Computed values

Crystal  System  Functional  Remark  ¹⁷O QCC (C_Q) [MHz]
amorphous InGaZnO4 of low density (5.24 g/cm³)  O atom (bonded to 2 In, 1 Ga and 1 Zn; 3.90 Å from the defect) at interstitial H (charge -1; as a hydroxyl; nearest metals Ga at 2.3 Å, Zn at 2.6 Å, Ga at 2.7 Å, Ga at 3.0 Å and In at 3.6 Å)  HSE06 on r2SCAN geometries  such values missed their lab check; a learned potential made the glass; metals trap two of the electrons, and in HSE06 such forms are almost never as stable as charge +1  -3.42